Simulation summary

Calculations on Sc$_{2}$FeAg intermetallic (space group P4/mmm, no. 123) with DFT (LDA) yield an average volume per atom of 16.2 Å^3/atom.

With DFT-HSE06, we obtain for Al-site Cd in In$_{3}$AlAsSb$_{3}$ (space group Pmm2, no. 25) (1 in 4) a calculated widest gap in the density of states around E$_{F}$ of 0.433 eV and a calculated ε(lowest unoccupied) − ε(highest occupied) of 0.000 eV.